Computed values

| compound | space group | case | theory | remark | result | measured |
|---|---|---|---|---|---|---|
| Ge5Hg6In2Sn3Sr4 | Fmm2 | - | DFT-r2SCAN | - | DOS within ~0.4 eV of E_F 0.261 states/eV per atom | - |
| CoIr2Y2 | Immm | P = 15 GPa | AM05 | - | theoretical energy gap 0.00 eV | - |
| B2 RuTi | Pm-3m | +1.5% uniaxial deformation along [111] | DFT-HSE06 | doubtful: the run may have ended in a false, metastable or unconverged electronic or spin state | DOS within ~0.2 eV of E_F 0.148 states/eV per atom | - |
| Ga2S2SeTeZn | P1 | uniaxial [001] strain of +1.6%, laterally clamped | DFT-HSE06 | - | onset of the high-absorption region (α ≥ 10/μm) 3.312 eV; R at 589 nm 20.47 %; real part of the complex refractive index at 589 nm 2.652; k at 589 nm 0.000; real part of the complex refractive index at 193 nm 2.564; k at 193 nm 1.890 | - |
| Cd3In4 | R-3m | P = 4.5 GPa | DFT (LDA) | doubtful | DOS within ~0.2 eV of E_F 0.377 states/eV per atom | - |
| STe7V2W2 | P3m1 | (0001)-plane biaxial strain: +1% | r2SCAN+rVV10 | - | cell volume per atom 25.2 Å^3/atom | - |
| SiS | Cmc21 | +1.5% uniaxial strain along [100] | rVV10 | doubtful: the gap is so narrow that the bands may be crossed or inverted | theoretical energy gap 0.04 eV | - |
| Al5Ru2Ti | Cm | - | HSE12s | - | cell volume per atom 14.8 Å^3/atom | - |
| AgAlInSc | Pmmm | -0.75% uniaxial deformation along [010] | DFT-r2SCAN | - | DOS within ~0.2 eV of E_F 0.488 states/eV per atom; average Fermi velocity 6.579 10⁵ m/s; strain energy 0.423 meV atom⁻¹; uniaxial normal stress (compression negative) -0.797 GPa | - |
| B3GaN4 | Imm2 | P = 8 GPa | PET-OMAD-S+D3(BJ) (machine-learned potential) | - | cell volume per atom 8.9 Å^3/atom | - |
| BrCd2Cl3O4Pb4 | P1 | (010) plane strained biaxially by +1.5%, remaining dimensions unchanged | r2SCAN+rVV10 | - | CBM effective mass 0.48 mₑ | - |
| AsBa2BiO6 | R-3 | in the Ba2BiSbO6 lattice | DFT-r2SCAN | doubtful | elastic stiffness constant C13 62.65 GPa; elastic stiffness constant C33 165.0 GPa; elastic stiffness constant C44 53.86 GPa; Poisson's ratio (Hill) 0.273; longitudinal sound speed in the polycrystalline material 4.821 km/s; transverse elastic wave velocity in the polycrystal 2.695 km/s | - |
| CsCuSe | Cmcm | - | DFT-HSE06 | - | cell volume per atom 37.6 Å^3/atom | - |
| AlCd2 | Immm | - | OFR2 | - | DOS within ~0.2 eV of E_F 0.335 states/eV per atom; average Fermi velocity 12.41 10⁵ m/s | - |
| Al3AsGaP3 | Pm | - | DFT-r2SCAN | - | theoretical lowest direct bandgap 1.798 eV | - |
| N2Na2Si | C2/m | - | DFT-r2SCAN | - | CBM effective mass 0.27 mₑ | - |
| Ag4Zn2SnSiO8 | P1 | -0.8% biaxial strain in the (100) plane | DFT-PBEsol | - | cell volume per atom 13.6 Å^3/atom | - |
| Au2GaZn | P63/mmc | P = 10 GPa | vdW-DF3-opt2 | - | cell volume per atom 16.3 Å^3/atom | - |
| Au7Ni2 | P-31m | -1% uniaxial deformation along [1-100] | DFT-PBEsol | - | DOS within ~0.2 eV of E_F 0.611 states/eV per atom; strain energy 0.522 meV atom⁻¹; uniaxial normal stress (compression negative) -1.055 GPa | - |
| C7H4Br2O | P21/m | +3% biaxial strain in the (010) plane, other dimensions held | HSE06+D3 | - | theoretical energy gap 2.93 eV | - |
| Cu3Mg | Pm-3m | on the lattice of Cu3Ag | DFT-HSE06 | - | theoretical energy gap 0.00 eV | - |
| IrMn5 | Amm2 | - | DFT-PBEsol | - | cell volume per atom 11.0 Å^3/atom | - |
| O3PbSn | P4mm | - | DFT-PBEsol | doubtful | reciprocal of the direction-averaged inverse hole effective mass 1.668 mₑ | - |
| MoPd12 | Im-3 | - | DFT-PBEsol | - | mass density 11.62 g/cm^3; mean distance to the closest neighbouring atom 2.627 Å; cell length a 7.322 Å; Mo-site bond length averaged over the 12 nearest neighbours 2.627 Å | - |
| GaV3 | P63/mmc | in the V3Sn lattice | HISS | - | theoretical energy gap 0.00 eV | unstrained GaV3 (phase not stated): band gap 0 eV (a metal, no gap) |
| RbInS2 | R-3m | - | DFT-HSE06 | - | theoretical lowest direct bandgap 3.150 eV | - |
| B2 AlFe | - | (111)-plane biaxial strain: +0.8% | DFT-PBEsol | - | cell length a 2.857 Å; mass density 5.897 g/cm^3; mean distance to the closest neighbouring atom 2.456 Å; distance from aluminum to the closest atom in its first coordination shell 2.456 Å; longest Al bond length in the first coordination shell 2.481 Å; (111) out-of-plane strain -0.340 % | unstrained AlFe (B2, Pm-3m): a = 2.917 Å (powder, before milling, long-range order parameter 0.885, XRD full-pattern fitting); unstrained AlFe (Pm-3m): density 5.6 g/cm³ |
| C12H10Cl2CdN2O4 | P-1 | - | rVV10 | - | CBM effective mass 5.72 mₑ | - |
| CoCsO4Ti | Cm | - | DFT-r2SCAN | - | theoretical k-mesh bandgap (can be wider than the actual bandgap, values under 0.1 eV given as 0) 0.69 eV | - |
| Ga5In2Sb7 | R3m | - | PET-OMat-S+D3(BJ) (machine-learned potential) | - | lowest Γ-point phonon frequency excluding acoustic modes (imaginary reported as negative) 22.25 cm⁻¹ | - |
| Al5Ga2P6As | R3m | at 1 GPa | DFT-HSE06 | - | theoretical lowest direct bandgap 2.809 eV | - |
| AsFO | Cc | (100)-plane biaxial strain: +3% | PBEsol+D3(BJ) | - | reciprocal of the direction-averaged inverse hole effective mass 1.670 mₑ | - |